Computed values

[DFT (PBEsol)] TiCrB4 (P6/mmm): density of electronic states g(E) within roughly 0.4 eV on either side of the Fermi level = 0.503 states/eV per atom, spin polarisation in the vicinity of the Fermi level = 33.01 %, max. atomic spin moment ms = 1.014 μB
[DFT-LDA] HfZr₃TiN₅ (R3m, No. 160), Pb_{Hf} defect, sublattice concentration 1/4: density of electronic states g(E) within roughly 0.4 eV on either side of the Fermi level = 0.315 states/eV per atom
[LAK] Mo₆PtAl (Pm3̄, No. 200): density of electronic states g(E) within roughly 0.4 eV on either side of the Fermi level = 0.618 states/eV per atom
[DFT (PBEsol)] CuTe, Sb_{Te} defect in a sheet, sublattice concentration 1/16: density of electronic states g(E) within roughly 0.4 eV on either side of the Fermi level = 0.318 states/eV per atom
[r2SCAN meta-GGA] NiAs-type CrSb: density of electronic states g(E) within roughly 0.4 eV on either side of the Fermi level = 0.415 states/eV per atom, spin polarisation in the vicinity of the Fermi level = 64.39 %, max. atomic spin moment ms = 3.338 μB; vs lab value: ordered moment = 2.8 μB (NiAs type, for Cr, neutron diffraction)
[DFT (PBE)] TaNb₃P₄ (Pm, No. 6), V_{Ta} (q = 0) defect, 32-atom supercell: density of electronic states g(E) within roughly 0.4 eV on either side of the Fermi level = 0.607 states/eV per atom
[r²SCAN+rVV10+SOC] BiScSTe₂ (R3m, No. 160), Te_{Bi} (q = 0) defect (site 2 of 2), 30-atom supercell: density of electronic states g(E) within roughly 0.4 eV on either side of the Fermi level = 0.234 states/eV per atom
[r²SCAN+D4+SOC] In3PSb2 (P3m1), Te substituting for Sb (site 1 of 2), 1 in 8: density of electronic states g(E) within roughly 0.4 eV on either side of the Fermi level = 0.123 states/eV per atom
[optB88-vdW] InAl3N3As (P3m1), Sn substituting for In, under +3% of biaxial strain in the (0001) plane (on the ordered crystal's own axes), 1 in 4: density of electronic states g(E) within roughly 0.4 eV on either side of the Fermi level = 0.133 states/eV per atom
[DFT (PBEsol)] rocksalt YP: density of electronic states g(E) within roughly 0.4 eV on either side of the Fermi level = 0.130 states/eV per atom
[DFT (PBEsol)] Hf₃ZrTi₂N₆ (P2/m, No. 10): density of electronic states g(E) within roughly 0.4 eV on either side of the Fermi level = 0.362 states/eV per atom
[DFT (PBE)] Li2Mg3As2S (P4/mmm): density of electronic states g(E) within roughly 0.4 eV on either side of the Fermi level = 0.180 states/eV per atom
[AM05] Cr (Im-3m) (remark: doubtful): density of electronic states g(E) within roughly 0.4 eV on either side of the Fermi level = 0.760 states/eV per atom, direction-averaged Drude plasma frequency = 7.024 eV, direction-averaged ρλ = 6.014 10⁻¹⁶ Ω m²
[r2SCAN meta-GGA] SnSi₅C₃Ge₃ (P1, No. 1), Sb_{Ge} defect (site 1 of 3), sublattice concentration 1/6: density of electronic states g(E) within roughly 0.4 eV on either side of the Fermi level = 0.128 states/eV per atom
[rev-vdW-DF2] RuCuAl₄ (R3̄m, No. 166), V_{Al} (q = 0) defect (4-fold site), 24-atom supercell: density of electronic states g(E) within roughly 0.4 eV on either side of the Fermi level = 0.448 states/eV per atom
[PW91] InGaTe₂ (R3̄m, No. 166) (remark: doubtful): density of electronic states g(E) within roughly 0.4 eV on either side of the Fermi level = 0.371 states/eV per atom
[DFT (PBEsol)] CoPtAl2 (P4/mmm), Fe substituting for Co, 1 in 8: density of electronic states g(E) within roughly 0.4 eV on either side of the Fermi level = 0.424 states/eV per atom, spin polarisation in the vicinity of the Fermi level = 9.89 %, total spin moment per cell = 5.38 μB, max. atomic spin moment ms = 0.800 μB
[r²SCAN+D3(BJ)] TaW₃S₆Te₂ (P3m1, No. 156), Sb_{Te} defect (next to 3 Ta), sublattice concentration 1/6: density of electronic states g(E) within roughly 0.4 eV on either side of the Fermi level = 0.168 states/eV per atom
[DFT-LDA] Ir3Ge7-type Mo₃Sb₇ (remark: doubtful): density of electronic states g(E) within roughly 0.4 eV on either side of the Fermi level = 0.723 states/eV per atom
[rev-vdW-DF2] HfTaC₂ (P4/mmm, No. 123), V_{C} (q = 0) defect (next to 4 Hf and 2 Ta), 32-atom supercell: density of electronic states g(E) within roughly 0.4 eV on either side of the Fermi level = 0.265 states/eV per atom
[TPSS] Pt₂NiCu₉ (P4/mmm, No. 123), Au_{Cu} defect (site 4 of 4), 11.1% Au doping (remark: doubtful): density of electronic states g(E) within roughly 0.4 eV on either side of the Fermi level = 0.460 states/eV per atom
[DFT (PBEsol)] Hf₂Zr₂Te₄SSe₃, two-dimensional crystal: density of electronic states g(E) within roughly 0.4 eV on either side of the Fermi level = 0.213 states/eV per atom, mixing enthalpy ΔH_mix with respect to Hf₂Zr₂S₅Se₃ and Hf₂Zr₂Te₅Se₃ in the same 2D structure = 4.753 meV atom⁻¹
[DFT (PBE)] NaSn₂ (C2/m, No. 12): density of electronic states g(E) within roughly 0.4 eV on either side of the Fermi level = 0.181 states/eV per atom
[r2SCAN meta-GGA] Be₂AlNi₃ (P3̄m1, No. 164): density of electronic states g(E) within roughly 0.4 eV on either side of the Fermi level = 0.480 states/eV per atom